With r2SCAN, we obtain for Ra5Al5Pb (P-6m2) a ρλ figure of merit along the worst transport axis of 75.2 ×10⁻¹⁶ Ω m².